OH-terminated SiO$_{2}$(101) (α-cristobalite, single silanols, 4.9 OH nm⁻²), etch step (*O)2SiF2 + CH2F2(g) → (*O)SiF3 + *OCH2F (CH2F2 breaking the Si-O back bond; once the site has reacted with 1 HF), 1.63 nm² cell; r2SCAN+rVV10; energy of the highest occupied state of the initial slab, referenced to vacuum -8.20 eV; LUMO level of the slab before the etch step (E$_{vac}$ = 0) -1.59 eV; μ$_{⊥}$(TS) − μ$_{⊥}$(initial surface) per cell, positive toward the vacuum 0.25 e Å